Computed values

DD-RSH-CAM predicts that interstitial chromium in m-HfO$_2$ (remark: a lower state may be missing; less sure for a partly filled d or f shell; a charge may not be stable; this method missed its lab check) has a (+1/0) charge transition level above the VBM of 6.02 eV, a (+1/0) charge transition level below the CBM of 0.76 eV, a (0/-1) charge transition level above the VBM of 6.18 eV and a (0/-1) charge transition level below the CBM of 0.61 eV.